Computed values

crystal & space group & system & method & remark & result \\
\hline
BiCu$_{15}$MgZn$_8$Ge$_7$S$_{32}$ & P1 & spin-unpolarized & r2SCANh & - & calculated bandgap energy 1.41 eV \\
TiNiPd & P4/nmm & - & DFT-r2SCAN & - & density 8.57 g/cm³; E$_{compound}$ − E$_{competing}$ phases 41 meV/atom; crystal binding energy relative to isolated atoms 4.99 eV per atom; density of states at the Fermi level 0.77 per eV per atom \\
Sc$_3$Ti$_3$N$_5$ & R3m & - & DFT-r2SCAN & - & total magnetic moment per atom 0.00 μB per atom \\
Al$_4$AsP$_3$ & Pmn2$_1$ & - & the study of doping limits (r2SCAN, against HSE06's band edges) & - & p-type Fermi level limit above E$_v$ -0.37 eV; n-type pinning energy below the CBM -0.48 eV; larger of the n-type and p-type doping limits -0.37 eV \\
HfW$_7$ & C2/m & - & DFT-r2SCAN & - & modulus of elasticity in shear 126 GPa; elastic modulus 329 GPa \\
BeCO$_3$ & R$\bar{3}$ & - & r2SCAN+rVV10 & - & density 1.88 g/cm³; E$_{compound}$ − E$_{competing}$ phases 68 meV/atom; crystal binding energy relative to isolated atoms 6.03 eV per atom \\
Tl12Ru12O41 & Imm2 & - & DFT-r2SCAN & - & incompressibility 162 GPa \\
Ta$_{20}$Si$_{13}$ & C2/c & - & DFT-r2SCAN & - & total magnetic moment per atom 0.00 μB per atom \\
VSbO$_4$ & P2$_1$/c & - & r2SCAN+rVV10 & - & total magnetic moment per atom 0.00 μB per atom \\
Sc$_2$Ta$_2$W$_3$Re$_2$(01$\bar{1}$2) slab & P$\bar{3}$m1 & - & r2SCAN+rVV10 & - & WF 3.93 eV \\
BeAs$_2$O$_6$ & C2 & - & DFT-r2SCAN & - & total magnetic moment per atom 0.00 μB per atom \\
Rb3LiMgCl6 & R-3c & - & r2SCAN+rVV10 & - & E$_{form}$ -2.27 eV per atom \\
Er$_6$Ge$_2$SiS$_{14}$ & P3 & - & DFT-r2SCAN & 4f moments left out & total magnetic moment per atom 0.00 μB per atom \\
GdTiTaO$_6$ & Pnc2 & - & DFT-HSE06 & - & calculated E$_g$ (direct) 5.18 eV \\
Sc$_2$HfGe$_7$Te$_{12}$(110) slab & C2/m & - & r2SCAN+rVV10 & - & surface energy per unit area 0.39 J m⁻² \\
ZnBe$_4$Se$_5$ & P2$_1$ & - & r2SCAN+rVV10, without spin-orbit coupling, over all directions & - & electron effective mass 0.51 mₑ \\
Y$_2$MoN$_4$ & Pnma & - & DFT-HSE06 & - & E$_{form}$ -1.28 eV per atom \\
Hf$_4$Ge$_7$MoF$_{32}$(001) slab & Pm & - & r2SCAN+rVV10 & - & surface energy per unit area 0.11 J m⁻² \\
Cu4NiIn3Te8 & P-4 & - & DFT-r2SCAN & - & largest site-resolved magnetic moment 1.05 Bohr magnetons; volume magnetization μ$_{0M}$ 0.00 T; magnitude of the spin polarization at the Fermi level 0.00 %; min(E$_{non}$-FM) − E$_{FM}$ -12 meV per magnetic atom \\
Th2Zn17-type Y$_2$Fe$_{17}$ & - & - & DFT-r2SCAN & - & E$_{form}$ 0.00 eV per atom \\
Al$_3$VO$_6$ & C2/c & - & r2SCAN+U & - & E$_{form}$ -3.15 eV per atom \\
Os$_2$Be$_2$AlSi & C2 & - & DFT-r2SCAN & - & cell volume per atom 11.7 Å³ per atom \\
CsMgAs & P4/nmm & - & DFT-r2SCAN & - & density 4.13 g/cm³; E$_{compound}$ − E$_{competing}$ phases -137 meV/atom; crystal binding energy relative to isolated atoms 2.59 eV per atom \\
PdPt$_3$Sn$_4$S$_4$ & P1 & - & DFT-HSE06 & - & calculated E$_g$ (direct) 1.02 eV; calculated band gap including spin-orbit coupling 0.83 eV \\